Calculated properties

Task: estimate the transition-state theory on optB88-vdW//r2SCAN+rVV10 result for the reaction [C6H5O]* + Ru(EtCp)2 → EtCp* + [C6H5O]Ru(EtCp) (Ru(EtCp)2 = bis(ethylcyclopentadienyl)ruthenium) at a full inhibitor layer of phenol (bound by phenol + OH* → C6H5O* + H2O; 4.1 per nm²) on amorphous SiO2 surface bearing 4.1 OH groups per nm² (1.45 nm² slab cell, gas phase at 10 Pa) (remark: not checked against measurements; from a constrained structure, not a true saddle; one patch of a glass that a learned potential made; the slab has a lower form; with estimated vibrations).
Answer: Ea(from adsorbed state, 250 °C) in the Arrhenius rate law 5.70 eV, log10 of the rate constant from the adsorbed state in s⁻¹ at 250 °C -43.8 and log10 of the probability of reaction per gas-surface collision at 250 °C -52.0

Q: What does transition-state theory on rev-vdW-DF2//r2SCAN+rVV10 give for the reaction F* + Hf(NMe2)4 → NMe2* + HfF(NMe2)3 (Hf(NMe2)4 = tetrakis(dimethylamido)hafnium) on amorphous HfO2 with a surface F density of 6.7 nm⁻² (1.19 nm² slab cell, gas phase at 10 Pa) (remark: this method missed its lab check on sticking probabilities; crowded by its periodic images; one patch of a glass that a learned potential made; the slab has a lower form)?
A: The Ea(from adsorbed state, 250 °C) in the Arrhenius rate law is 0.55 eV, the log10 of the rate constant from the adsorbed state in s⁻¹ at 250 °C is 7.2, the base-10 logarithm of the reverse rate coefficient in s⁻¹ at 250 °C is 9.6 and the log10 of the one-way (forward) rate per site in s⁻¹ at 250 °C, with no reverse reaction is 4.1.

Q: What does transition-state theory on r2SCAN+rVV10 give for the reaction MoCl5 → MoCl4* + Cl* at a full inhibitor layer of butanoic acid (bound by nPrCOOH → C4H7O2* + ½ H2; 5.6 per nm²) on clean TiN(100) (1.78 nm² slab cell, gas phase at 10 Pa) (remark: not checked against measurements; an unconfirmed saddle; each molecule is taken to wait as the bound ion; the adsorbed precursor is ionized, so this holds only at about one per cell; with estimated vibrations)?
A: The Ea(from adsorbed state, 400 °C) in the Arrhenius rate law is 2.31 eV, the log₁₀ of the Arrhenius prefactor for the surface reaction starting from the adsorbed state, in s⁻¹, at 400 °C is 10.8, the log10 of the rate constant from the adsorbed state in s⁻¹ at 400 °C is -6.5 and the log10 of the one-way (forward) rate per site in s⁻¹ at 400 °C, with no reverse reaction is -7.0.